Calculated properties

r2SCAN with HSE06 band edges gives interstitial Mg in ceria (CeO2) (Fm-3m) (in the growth that favours it most, with chemical potentials relative to the elements of -2.66 eV for Mg) (remark: a lower state may be missing; not checked against measurements) an E_f(q = +2, E_F = E_VBM) of -2.58 eV and a defect formation energy at mid-gap of 1.04 eV.
r2SCAN+rVV10 gives a free-standing (111) film of 3 cation layers cut from polar orthorhombic (Pca21) HfO2 (polar axis c, bare) (remark: not checked against measurements) an ECoN in cation layer 1 (numbered from the positive face of the polarization) of 5.6, an ECoN in cation layer 2 (numbered from the positive face of the polarization) of 6.7 and an ECoN in cation layer 3 (numbered from the positive face of the polarization) of 5.7.
DFT-PBEsol gives GaN (wurtzite), Zn content 16.7% and Si content 16.7% of cation sites ((0001) film, -2% epitaxial strain, one Ga32Zn8Si8N48 SQS supercell, single-domain state) (remark: the same calculation in r2SCAN+rVV10 missed its lab check) an out-of-plane d33,f of a substrate-clamped film of 1.20 pm/V.
binary-encounter-Bethe (BEB) theory on Hartree-Fock orbitals with an ωB97M-V threshold predicts that gaseous W(OMe) (name: methoxotungsten) (remark: not checked against measurements; Hartree-Fock's electronic state may differ from DFT's; a ground state's spin is unsure) has an electron-impact ionization rate constant (Maxwellian EEDF, T_e = 2 eV) of 9.6e-16 m³/s, an electron-impact ionization rate constant (Maxwellian EEDF, T_e = 3 eV) of 4.9e-15 m³/s, an electron-impact ionization rate constant (Maxwellian EEDF, T_e = 5 eV) of 2.2e-14 m³/s and an electron-impact ionization rate constant (Maxwellian EEDF, T_e = 10 eV) of 8.6e-14 m³/s.
B2GP-PLYP-D3(BJ)//ωB97X-D3(BJ) predicts that gaseous Al(NH3) (name: amminealuminium) (remark: not checked against measurements) has a VDE (fragmented anion, loosely held together) of 0.46 eV.
DFT-PBEsol predicts that cubic rocksalt (B1) GaN with calcium and germanium substituting 8.33% and 8.33% of the cations, respectively (zero external stress, random alloy modelled by one Ga40Ca4Ge4N48 SQS) (remark: the same calculation in r2SCAN+rVV10 missed its lab check) has a relative energy with respect to the wurtzite phase of 661.5 meV per formula unit.
PBE0-D3(BJ)/SMD//B3LYP-D4 with no outer waters gives the aqueous conversion of [Zn(NO3)(H2O)5]⁺ (octahedral, singlet, ligand bound by 1 O) to [Zn(NO3)(H2O)4]⁺ (trigonal bipyramidal, singlet, ligand bound by 1 O) (balanced by liquid water; ligand, in any protonation state: nitrate) (remark: not checked against measurements) a standard Gibbs energy change (ΔG°, 25 °C) of 7.1 kJ mol⁻¹.
r2SCAN+rVV10 gives Hf0.5Zr0.5O2:Mg (Pca2₁, 3.12% cation-site substitution, 1.56% of O sites vacant for charge balance) ((001) thin film, in-plane biaxial strain -2%, one Zr16Hf15MgO63 quasirandom supercell, homogeneous ferroelectric switching along the polar/spacer layer-exchange path) a mean displacement of the anion sublattice relative to the cation sublattice of 0.574 Å and an effective anion charge averaged over the switching path of -2.03 e.